Simulation summary

Calculations on the surface reaction SiH3Cl(ads) → SiH3(ads) + Cl(ads) on Co/Si-terminated CoSi(100) initially covered with CO at 3.4 per nm² (in-plane cell area 1.17 nm²) with rev-vdW-DF2 (remark: not checked against measurements; it may split as it lands) yield a surface reaction energy ΔE, each adsorbate in its own cell of -0.14 eV.
Calculations on boron on the selenium site (BSe) in diarsenic triselenide (C2/m, monoclinic) (4i Wyckoff site, 3 As neighbours, mean distance 2.64 Å) with DD-RSH-CAM yield a B–Se nearest-neighbour bond length for charge +3 of 2.01 Å, a displacement of B from the lattice site in charge state +3 of 2.40 Å, a B–Se nearest-neighbour bond length for charge +1 of 2.04 Å, a displacement of B from the lattice site in charge state +1 of 2.07 Å, a B–As nearest-neighbour bond length for charge -3 of 2.10 Å and a displacement of B from the lattice site in charge state -3 of 0.35 Å.
With B3LYP-D4/C-PCM with no outer waters, we obtain for [Rh(C3H2O4)(H2O)4]⁺ in aqueous solution (octahedral, singlet, ligand bound by 2 carboxyl O; ligand, in any protonation state: malonate) a bond distance d(O–H) for the H with the most positive atomic charge of 0.975 Å, a zero-point vibrational energy of 418.5 kJ/mol and a coordination number of rhodium of 6.
Calculations on an oxygen–vacancy defect pair (ON–VN) in gallium mononitride (charge +1, spin 1/2, about Cs symmetry, nucleus: Ga with 2 N at 1.96 Å and 1 O at 2.10 Å, with the most spin) with PBEsol on HSE06 geometries (remark: the isotropic part lacks core polarization) yield a ⁶⁹Ga isotropic hyperfine coupling of 1615 MHz and a ⁶⁹Ga anisotropic hyperfine parameter b (A∥ = a + 2b) of 34.2 MHz.
With r2SCAN, we obtain for dissolved Pd in NbSi2 (P6222) (rich limits set by the pure elements or spontaneous vacancies, ignoring other compounds) (remark: this method missed its lab check) a Q (V_Si mechanism, equilibrium, Nb-rich, from the most stable site) of 2.27 eV and an equilibrium activation energy Q for diffusion via Si vacancies in the Si-rich limit, measured from its lowest-energy site of 3.68 eV.
Calculations on the reaction CH3N(CH3)CH2CH2NCH3* → CH3N(CH3)CH2CHNCH3* + H* on Al-terminated NiAl(100) with rev-vdW-DF2 (remark: not checked against measurements) yield a surface reaction energy ΔE, each adsorbate in its own cell of -0.66 eV.
Calculations on an ordered monolayer of the alcohol C10H5F17O (R-OH → RO* + H*, R = 1H,1H,2H,2H-perfluorodecyl, H* on a surface anion) on unpassivated (110) face of rutile-structured GeO2 (2.24 molecules/nm², 2 per cell) with optB88-vdW on rev-vdW-DF2 geometries (remark: not checked against measurements; sensitive to the slab's thickness) yield a SAM formation energy per molecule vs the unfunctionalized surface and gas-phase precursor (negative if exothermic) of -2.56 eV.
With binary-encounter-Bethe (BEB) theory on G0W0 levels//ωB97X-D3(BJ), we obtain for gaseous SnMeBr (name: bromo(methyl)tin) (remark: not checked against measurements) a σ_ion (total, electron impact, 70 eV) of 12.4 Å², a σ_ion (total, electron impact, 100 eV) of 11.4 Å², a σ_ion (total, electron impact, 200 eV) of 8.35 Å², a σ_ion (total, electron impact, 500 eV) of 4.61 Å² and a σ_ion (total, electron impact, 1000 eV) of 2.72 Å².
With HSE06-D3(BJ)//r²SCAN+rVV10, we obtain for the reaction GaCl3(g) → GaCl2* + Cl* (dissociative adsorption) at the two atoms of one dimer (bare As and bare As) on clean AlAs(001) c(4×4)β (the block's centre dimer, cell area 1.28 nm²) (remark: r2SCAN+rVV10 missed its lab check on barriers) a reaction barrier with respect to the adsorbed initial state of 1.61 eV, an E(TS) − E(separated reactants) of 0.47 eV and a reverse barrier height of 1.42 eV.
Calculations on anatase TiO2:In,P (1 In and 1 P at Ti sites, 16-formula-unit cell) (minimum-energy configuration among those sampled, fully optimized, Pm symmetry, axes as in undistorted anatase, ordered a ≤ b) with PBEsol (remark: not checked against measurements) yield an a of 3.715 Å, a b of 3.830 Å, a c lattice parameter of 9.753 Å and a V/Z of 34.69 Å³.
With HSE06, we obtain for P on Ge's site next to a vacancy of Si in zinc-blende SiGe (F-43m) (an ordered alloy, net spin 1 μB at charge 0 and 2 μB at charge -1) (remark: the spin is unsure; such values missed their lab check) a Franck–Condon relaxation energy in charge state 0 after a vertical transition from charge state -1 of 0.15 eV, a Huang–Rhys factor in charge state 0, starting from the geometry of charge state -1 of 16, a ħΩ (charge 0, 0/-1 configuration coordinate) of 10 meV, a Franck–Condon relaxation energy in charge state -1 after a vertical transition from charge state 0 of 0.18 eV, a Huang–Rhys factor in charge state -1, starting from the geometry of charge state 0 of 18 and a ħΩ (charge -1, 0/-1 configuration coordinate) of 10 meV.
With TASK on r²SCAN geometries, we obtain for SiGe (F-43m) with Zn on 1.56% of the Ge sites (3.7×10²⁰ cm⁻³) (ordered alloy, periodic array of neutral dopants, at the undoped r2SCAN lattice, no spin-orbit coupling) (remark: not checked against measurements) a no. of itinerant holes per dopant atom of 2.
With HSE06, we obtain for N on O's site next to P on Si's site in ZrSiO4 (I41/amd) (in its lowest form at each charge) (remark: not checked against measurements) a (0/-2) charge transition level above the VBM at -1.5% hydrostatic volume change of 6.171 eV, a (0/-2) charge transition level above the VBM at +1.5% hydrostatic volume change of 5.982 eV, a thermodynamic transition level ε(0/-2) relative to the valence band maximum under -2% biaxial strain in the (001) plane of 6.101 eV, a thermodynamic transition level ε(0/-2) relative to the valence band maximum under +2% biaxial strain in the (001) plane of 6.043 eV, a CTL (0/-2) from the valence band edge at -1% strain, [100] uniaxial loading, most favourable orientation of 6.082 eV and a CTL (0/-2) from the valence band edge at +1% strain, [100] uniaxial loading, most favourable orientation of 6.073 eV.
Calculations on CH2OH(ads) → CHOH(ads) + H(ads) on the Ir(100) surface with RPBE//rev-vdW-DF2 (remark: not checked against measurements) yield a surface reaction energy ΔE, each adsorbate in its own cell of -0.55 eV.
With r2SCAN, we obtain for a Zn atom (bonded to 5 O; 3.38 Å from the defect) at an O vacancy (charge +2; the missing O was bonded to 1 In, 2 Ga and 1 Zn; nearest metals In at 2.2 Å, Ga at 2.3 Å, Ga at 2.3 Å, Zn at 2.4 Å and Ga at 3.2 Å) in amorphous In-Ga-Zn-O (In:Ga:Zn = 1:2:1) (remark: such values missed their lab check; a learned potential made the glass; includes a lasting rearrangement of the glass) a ⁶⁷Zn quadrupolar coupling constant C_Q of -7.5 MHz and an electric field gradient asymmetry parameter of 0.28.
With r2SCAN, we obtain for a Ga atom (bonded to 4 O at 1.82 to 1.89 Å) (the 4th highest in coupling of 4 such) in amorphous form of Ga2O3 (pristine structure from quench run 8) (remark: such values missed their lab check; a learned potential made the glass) a C_Q(⁷¹Ga) of -22.4 MHz and an electric field gradient asymmetry parameter of 0.65.
With r²SCAN on HSE06 geometries, we obtain for a lanthanum–titanium defect pair (LaHf–TiHf) in hafnon (hafnium(IV) silicate) (charge +1, spin 1, about C1 symmetry, nucleus: Ti with 7 O at 1.91 to 2.10 Å, part of the defect, 3.03 Å from the atom with the most spin) a N↑ − N↓ in the atom's Voronoi cell of -0.005 electrons.
Calculations on substitutional osmium (OsC) in carbon (Fd-3m, cubic) (charge -1, spin 1/2, about C3v symmetry, nucleus: Os with 12 C at 1.82 to 2.59 Å, part of the defect and with the most spin) with DD-PBE0 on HSE06 geometries (remark: transition-metal guests' couplings missed their lab check; the orbital term is left out, and may be large; the isotropic part lacks core polarization) yield a ¹⁸⁹Os anisotropic hyperfine parameter b (A∥ = a + 2b) of 161 MHz.
With PBEsol on HSE06 geometries, we obtain for iron on the titanium site (FeTi) in rutile (titanium(IV) oxide) (charge -1, spin 5/2, about D2h symmetry, nucleus: Fe with 6 O at 2.00 to 2.02 Å, part of the defect and with the most spin) a N↑ − N↓ in the atom's Voronoi cell of 3.947 electrons.
Calculations on C2H5 adsorbed on Mo(110) precovered with 1.1 PhMe per nm² (in-plane cell area 1.75 nm²) with RPBE//rev-vdW-DF2 (remark: the same calculation in rev-vdW-DF2 missed its lab check on clean surfaces; the clean surface's cell may differ in width) yield a change in adsorption energy relative to the clean surface (positive = weaker binding) of 0.14 eV.
Calculations on hydrogen interstitial (H_i) in amorphous In-W oxide with In:W = 14:1 (charge +1, H bonded to an O whose In neighbours lie at 2.16, 2.31, 2.36 Å, next O at 2.4 Å from the H) with r2SCAN (remark: a learned potential made the glass; this method's wavenumbers just missed their lab check) yield a calculated harmonic O-H stretch frequency of 3669 cm-1, a length of the O–H bond of 0.970 Å and a Bader net charge on hydrogen of 0.58 e.
Calculations on a Ga atom (with a share of the trapped electrons; neighbours O at 1.84, 1.93 and 1.98 Å; nearest metal Zn at 2.71 Å; 1.69 Å from the defect) at an O vacancy holding one H (charge -1; as H on metal; the missing O was bonded to 1 In, 1 Ga and 2 Zn; nearest metals Ga at 1.7 Å, Zn at 1.9 Å, In at 2.1 Å, Zn at 2.2 Å and Zn at 3.4 Å) in a-InGaZnO4 obtained at a quenching rate of 270 K ps⁻¹ with HSE06 on r²SCAN geometries (remark: such values missed their lab check; a learned potential made the glass; metals trap two of the electrons, and in HSE06 such forms are almost never as stable as charge +1) yield a C_Q(⁷¹Ga) of 22.4 MHz and an electric field gradient asymmetry parameter of 0.27.
With r²SCAN+rVV10, we obtain for the reaction Sn-O + NH3 → Sn-NH2 + H-O of one molecule with one Sn-O bond in amorphous SnO2 (at the bond with the lowest transition state found) (remark: barely checked against measurements; a learned potential made the glass; probably about 0.2 eV too low, to judge by coupled cluster on molecules; the search is unsure in glasses with a metal; the attacked bond doesn't fully break; includes the molecule's move from another atom, where it may react more easily) a transition-state energy above the molecule's lowest state beside the bond of 0.47 eV.
With r²SCAN with HSE06 band edges + a hydrogenic model with r²SCAN's band mass, we obtain for silicon on the bismuth site (SiBi) in Aurivillius-phase strontium bismuth tantalum oxide (Cmc21, orthorhombic) (best-case growth conditions for incorporation, μ_Si = -4.79 eV and μ_Bi = 0 eV with the elemental standard states as zero) (remark: not checked against measurements) a defect formation energy of the 0 charge state for EF at the valence band edge of 3.19 eV.